Calculated properties

## HfRu(110) deposited on Zn₂SnO₄(100) [spinel (110)]
r²SCAN+rVV10 results
remark: this method failed a lab check: work of separation
interface separation energy: 3.70 J/m²

## BaF₂(111) deposited on RbI(100)
r²SCAN+rVV10 results
interface separation energy: 0.23 J/m²
closest atomic contact across the interface: 2.88 Å
interface dipole (ID): 0.09 eV

## amorphous HfSiO₄ with a crystalline Ti₃TaC₄ overlayer, with 2 interfacial O atoms per nm²
r²SCAN with HSE06 band edges results
remark: a learned potential made the glass; doubtful
p-type Schottky barrier: 4.656 eV

## Fe(110) on SiO₂(0001) (quartz type)
r²SCAN+rVV10 results
remark: this method failed a lab check: a work of adhesion's change between two substrates
work of interfacial separation per unit area: 0.32 J/m²
W_adh (upper limit 2 × metal surface energy): 0.32 J/m²
θc: 152 degrees
measured: Fe on SiO2: work of adhesion 0.913 J/m² (1873 K, liquid metal, in H2, sessile drop)

## ZrTe₅(010) deposited on LaZn₅(101̄0)
r²SCAN+rVV10 results
interface separation energy: 1.28 J/m²
closest atomic contact across the interface: 2.48 Å
contact potential: 1.36 eV

## monoclinic Al₂O₃(100) deposited on monolayer WSe₂
r²SCAN+rVV10 results
remark: this method missed its lab check
clamped-ion relative permittivity of the film in the thickness direction: 3.02

## TiSi₂ in contact with Si(100), with Zr segregated at the interface
r2SCAN results
interfacial energy σ: 1.19 J/m²

## monolayer WSe₂ covered by amorphous Al₂Zr₂O₇
r2SCAN results
remark: a learned potential made the glass; this method failed its lab check
insulator density: 4.207 g cm⁻³
gate dielectric optical permittivity ε_opt: 3.596

## VIr₃(100)/RbAu(100) interface
r²SCAN+rVV10 with HSE06 band edges results
remark: this method failed a lab check: a barrier's change between two metals on one substrate
n-type Schottky barrier: -0.22 eV
p-type Schottky barrier: 0.40 eV

## AlP(111)A deposited on AgScSe₂(0001)
r²SCAN+rVV10 results
interface separation energy: 1.53 J/m²
closest atomic contact across the interface: 2.33 Å
interface dipole (ID): 0.92 eV

## amorphous ZrO₂ with a crystalline Ti₃ZrN₄ overlayer
r²SCAN with HSE06 band edges results
remark: a learned potential made the glass; doubtful
p-type Schottky barrier: 4.222 eV

## Cu₆Sn₅(001) deposited on AlP(100)
r²SCAN+rVV10 results
closest atomic contact across the interface: 2.25 Å
interface dipole (ID): -0.31 eV

## NbAl₃ in contact with ZnO(0001)
r²SCAN with HSE06 band edges results
remark: this method failed its lab check
n-type Schottky barrier: -0.56 eV
p-type Schottky barrier: 3.06 eV

## film of Ca₃VN₃(001) on Ga₂Te₅(101)
r²SCAN+rVV10 with HSE06 band edges results
valence band offset ΔEv (positive if lower in Ga₂Te₅): -0.38 eV
conduction band offset ΔEc (positive if lower in Ga₂Te₅): 0.03 eV

## Mo3Al on amorphous ZrO2
r2SCAN results
remark: a learned potential made the glass
work function Φ of the detached electrode: 4.095 eV
unrelaxed work of adhesion: 2.457 J/m²

## InP covered by amorphous Al₀.₉Ta₀.₁O₁.₆
r²SCAN with hybrid band edges results
remark: a learned potential made the glass; this method failed its lab check
electron barrier height: 2.819 eV
hole barrier height: 3.008 eV